DFT results

Calculations on Be2Ge5N8 (P21/m) with DFT (PBEsol) yield a net magnetic moment μ of 0.00 μ_B/atom.
With an independent-particle absorption spectrum (r2SCAN, shifted to HSE06's gap), we obtain for trigonal KYZr2Te6 (No. 162) a long-wavelength birefringence in the independent-particle approximation of 0.708, a polarization anisotropy of the absorption onset of 0.53 eV, a zero-frequency IPA refractive index n(0) of 2.99, an electronic contribution to the relative permittivity at the independent-particle level of 8.92, a theoretical maximum solar cell efficiency for a film 100 nm thick of 14.7 % and a computed absorption onset relative to the band gap of 0.59 eV.
Calculations on the (212) surface of tetragonal Tl4PdI6 (No. 128) with r2SCAN+rVV10 yield a surface formation energy of 0.27 J/m^2.
With HSE06 hybrid DFT, we obtain for cubic Pa3Rh3Sb4 (No. 220) a computed minimum direct energy gap of 1.16 eV and a computed Eg^SOC of 0.82 eV.